| compound | space group | case | method | result |
|---|---|---|---|---|
| Ca3Co2O5 | Amm2 | - | r2SCAN+U | largest local moment 2.43 Bohr magnetons; net magnetization 0.00 T; energy advantage of parallel spin alignment over the best alternative arrangement -19 meV per magnetic atom |
| MgSe2 | R-3m | - | r2SCAN+rVV10 | V/N 24.5 Å^3/atom |
| Cr3MnB8 | R-3m | no spin | r2SCAN | density ρ 5.36 g/cm^3; cohesive energy of the solid 5.57 eV atom⁻¹; density of states at the Fermi level 0.331 per eV per atom |
| VMo | Fd-3m | (111) slab | r2SCAN | work function Φ 3.86 eV |